compound  space group  system  functional  remark  result
La3Ag2Au2Sn4  Imm2  -  PET-MAD-S 1.6 (machine-learned potential)  -  highest zone-centre vibration of the computed cell 172.3 cm⁻¹; energy of mixing from La3Ag4Sn4 and La3Au4Sn4 in the C2/m structure 0.028 meV/atom
Sr4Hf2ZrTiO12  P4/m  -  MACE-MPA-0 (machine-learned potential)  -  highest zone-centre vibration of the computed cell 813.4 cm⁻¹
Al3GaAs4  P-43m  -  PET-OMAD-S+D3(BJ) (machine-learned potential)  -  highest zone-centre vibration of the computed cell 374.9 cm⁻¹
HfGeTiSiO8  I-4m2  -  SevenNet-l3i5 (machine-learned potential)  -  highest zone-centre vibration of the computed cell 951.7 cm⁻¹
Ag3NbS4  P-43m  -  GGA-PBEsol  -  highest zone-centre vibration of the computed cell 388.4 cm⁻¹; Poisson's ratio (Hill average) 0.289; longitudinal speed of sound in a polycrystal 3.370 km/s; transverse speed of sound in a polycrystal 1.836 km/s; elastic Debye temperature 205.7 K
Cu3VSe2S2  Cmm2  -  GGA-PBE  -  highest zone-centre vibration of the computed cell 424.2 cm⁻¹; energy of mixing from Cu3VS4 and Cu3VSe4 in the P-43m structure -2.132 meV/atom
rock-salt magnesium oxide  -  -  r²SCAN  -  highest zone-centre vibration of the computed cell 559.6 cm⁻¹
Ca2HgSn  I4/mmm  -  r2SCAN+D3(BJ)-ATM+SOC  -  highest zone-centre vibration of the computed cell 203.4 cm⁻¹
3C-silicon carbide  -  -  GGA-PBEsol  -  highest zone-centre vibration of the computed cell 811.9 cm⁻¹; energy of mixing from Si and C in the Fd-3m structure -247.8 meV/atom
Rb2Mg2Br3I3  P-6m2  -  GGA-PBEsol  -  highest zone-centre vibration of the computed cell 305.8 cm⁻¹
MgZnO2  P4/mmm  -  GGA-PBE  -  highest zone-centre vibration of the computed cell 483.6 cm⁻¹; energy of mixing from ZnO and MgO in the Fm-3m structure -5.248 meV/atom
zinc-blende ZnSe  -  -  GGA-PBEsol  -  highest zone-centre vibration of the computed cell 213.6 cm⁻¹
Si3Ge  P-4m2  -  MACE-MPA-0 (machine-learned potential)  -  highest zone-centre vibration of the computed cell 397.1 cm⁻¹; energy of mixing from Ge and Si in the Fd-3m structure 13.41 meV/atom
GeSiO4  I41/amd  -  r²SCAN  -  highest zone-centre vibration of the computed cell 1014 cm⁻¹
ZnCd3Se4  P-43m  -  GGA-PBE  -  highest zone-centre vibration of the computed cell 181.3 cm⁻¹; energy of mixing from CdSe and ZnSe in the F-43m structure 8.441 meV/atom
ZrSnGeSiO8  Imm2  -  rigid-ion Morse (force field)  -  highest zone-centre vibration of the computed cell 1020 cm⁻¹
Ga6Se3Te2S  -  sheet  GGA-PBEsol  -  highest zone-centre vibration of the computed cell 331.0 cm⁻¹
Si3GeN4O2  P1  -  LDA  -  highest zone-centre vibration of the computed cell 1070 cm⁻¹; energy of mixing from Si2N2O and Ge2N2O in the Cmc21 structure 1.326 meV/atom
TiSiN2O  Cc  -  GGA-PBEsol  -  highest zone-centre vibration of the computed cell 949.4 cm⁻¹
In4As3P  P-43m  -  r²SCAN  -  highest zone-centre vibration of the computed cell 297.8 cm⁻¹; energy of mixing from InAs and InP in the F-43m structure 4.020 meV/atom
LaLuAl2O6  Imm2  -  MACE-MPA-0 (machine-learned potential)  -  highest zone-centre vibration of the computed cell 730.1 cm⁻¹
Sr2Br2ClI  P3m1  -  PET-OMAD-S (machine-learned potential)  -  highest zone-centre vibration of the computed cell 178.8 cm⁻¹
K2TaBiO6  Fm-3m  -  r²SCAN  -  highest zone-centre vibration of the computed cell 841.0 cm⁻¹
Hg2ZnCdTe4  I-42m  -  GGA-PBEsol  -  highest zone-centre vibration of the computed cell 170.8 cm⁻¹; energy of mixing from HgZnTe2 and HgCdTe2 in the P-4m2 structure -1.536 meV/atom
Cs2PtCl5F  I4mm  -  r²SCAN  -  highest zone-centre vibration of the computed cell 518.8 cm⁻¹; energy of mixing from Cs2PtF6 and Cs2PtCl6 in the Fm-3m structure 15.87 meV/atom
AlGaHfMoO8  Cm  -  PET-OMat-S+D3(BJ) (machine-learned potential)  -  highest zone-centre vibration of the computed cell 933.0 cm⁻¹
LiNbO3-type nickel titanate  -  -  rigid-ion Morse (force field)  not the ground state  highest zone-centre vibration of the computed cell 820.4 cm⁻¹
Cs2PtCl3F3  Fmm2  -  r²SCAN  -  highest zone-centre vibration of the computed cell 550.1 cm⁻¹
diamond cubic silicon  -  -  SevenNet-0 (machine-learned potential)  -  highest zone-centre vibration of the computed cell 416.8 cm⁻¹
Hf3ZrSi4Se2S2  I4mm  -  GGA-PBEsol  -  highest zone-centre vibration of the computed cell 416.5 cm⁻¹; energy of mixing from Zr2Si2SeS and Hf2Si2SeS in the P4mm structure 0.269 meV/atom
TiCo5  R32  -  MEAM (force field)  -  highest zone-centre vibration of the computed cell 312.3 cm⁻¹; energy of mixing from Ti and Co in the P63/mmc structure -175.0 meV/atom
MgSnP2  I-42d  -  GGA-PBE  -  highest zone-centre vibration of the computed cell 349.5 cm⁻¹